{"formula": "tetragonal Pd-Ag-Zn compound Pd2AgZn", "sg": "P4/mmm", "xc": "GGA-PBEsol", "DOS within ~0.2 eV of EF [states/eV per atom]": 0.246, "average vF [10⁵ m/s]": 9.310, "isotropic shear modulus μ (Hill approximation) [GPa]": 50.70, "E_VRH [GPa]": 137.5, "elastic constant C11 [GPa]": 213.5, "elastic constant C12 [GPa]": 114.7}
{"formula": "NbMoW", "sg": "Imma", "xc": "GGA-PBEsol", "remark": "doubtful", "electron-phonon coupling parameter": 1.641, "electron mean free path at 300 K [nm]": 1.292}
{"formula": "monoclinic In2AlGaN2Sb2", "sg": "Pm", "xc": "PET-OMat-S (machine-learned potential)", "V/N [Å3/atom]": 23}
{"formula": "tetragonal La2AsTe", "sg": "P4/mmm", "xc": "HSE", "elastic constant C13 [GPa]": 18.44, "elastic constant C33 [GPa]": 160.4, "elastic constant C44 [GPa]": 23.00, "Hill-averaged Poisson ratio": 0.263, "polycrystalline longitudinal sound velocity [km/s]": 4.272, "polycrystalline transverse sound velocity [km/s]": 2.422}
{"formula": "Sr2Sb2O5", "sg": "C2/m", "xc": "HSE", "density [g/cm³]": 5.008, "average distance from each atom to its closest neighbor [angstrom]": 2.158, "unit-cell edge length a [angstrom]": 13.49, "lattice parameter b [angstrom]": 3.800, "c [angstrom]": 7.105, "β (conventional cell) [deg]": 114.8}
{"formula": "hexagonal chromium nitride Cr3N", "sg": "P6322", "case": "-3% biaxial strain in the (0001) plane", "xc": "r²SCAN", "lowest ω_opt(Γ) (< 0 if imaginary) [cm-1]": 138.2}
{"formula": "trigonal Cu-Pt-Ni compound Cu3PtNi2", "sg": "P3m1", "xc": "PET-OMat-S (machine-learned potential)", "compression modulus [GPa]": 176}
{"formula": "monoclinic TiVSi2C4", "sg": "Pm", "xc": "HSE", "formation energy from the elements [eV atom⁻¹]": -0.1}